Calculated properties

Within ωB97M-V/C-PCM//B3LYP-D4, the aqueous cleavage of the Si-Si bond of SiH3-SiH3 (a cluster model of silicon) by water (helped by ethylenediamine) (3 further explicit waters, etchant at 1 mol/L, associative path) (remark: this method missed its lab check; the change with temperature is unreliable) is found to have a log10 of the Eyring rate per bond in s⁻¹ (80 °C, 1 mol/L of etchant) of 0.5. Within ωB97M-V//r²SCAN+rVV10, the reaction P2(g) → P2* (adsorption of a growth species) on clean GaAs(001) beta2(2x4) (slab model with a 2.55 nm² lateral cell) (remark: not checked against measurements) is found to have an adsorption energy (negative if bound) of -0.88 eV. Within r²SCAN + SOC, Hg₂AsF₆ (C2/m) (r2SCAN-optimized geometry with lattice parameters a < c < b) (remark: without dispersion, so weakly bound layers or chains may lie too far apart) is found to have a product ρλ of resistivity and mean free path (constant mean free path, from the conductivity's mean over directions) of 55.3 ×10⁻¹⁶ Ω m². Within ωB97M-V/C-PCM//B3LYP-D4, the aqueous cleavage of the Si-O bond of Si-OH at a corner of the cage Si4O6, whose other corners bear H (a cluster model of SiO2) by F⁻ (3 additional explicit H₂O, etchant at 1 mol L⁻¹, associative reaction path) (remark: this method missed its lab check) is found to have a Gibbs energy of the third intermediate relative to the separated reactants (adduct, 25 °C) of 9.4 kJ/mol and a Gibbs energy of the fourth transition state relative to the separated reactants (Si-O breaks, 25 °C) of 14.5 kJ/mol. Within r²SCAN+rVV10, the reaction HfCp(NMe2)3 → C11H22HfN3* + H* (by C-H scission; HfCp(NMe2)3 = (cyclopentadienyl)tris(dimethylamido)hafnium) at a full inhibitor layer of benzaldehyde (bound by benzaldehyde → C7H5O* + ½ H2; 2.0 per nm²) on bare (110) face of tungsten (1.48 nm² of surface per supercell) (remark: not checked against measurements; a product has no bond to the surface, and might desorb) is found to have a reaction energy (from the separated reactants to the adsorbed products) of -0.68 eV. an unsupported (001) nanosheet comprising 6 cationic layers of t-Hf₀.₅Zr₀.₅O₂ (P42/nmc) (indexed on a 3.6 × 3.6 × 5.2 Å cell, Hf and Zr in alternate planes, at +1.5% biaxial strain, bare, held to its symmetry) was studied in one-shot HSE06 on r²SCAN+rVV10 orbitals and geometries (remark: not checked against measurements; keeps its phase only while its symmetry is held), where its surface energy (mean of both faces, relative to the equally strained crystal) equals 1.3 J/m2 and its energy relative to the bulk monoclinic (P21/c) phase without strain equals 515.0 meV per cation. Within ωB97M-V//ωB97X-D3(BJ), the gas-phase ion-pair formation e⁻ + InMe(SiMe3) → InMe⁻ + SiMe3⁺ + e⁻ (remark: not checked against measurements) is found to have a thermochemical threshold energy at 0 K of 7.08 eV. H⁺ fragment ion production via e⁻ + GeHFCl → GeFCl + H⁺ + 2e⁻ in the gas phase was studied in PBE0-D3(BJ)//ωB97X-D3(BJ) (remark: not checked against measurements), where its thermochemical threshold energy at 0 K equals 14.81 eV.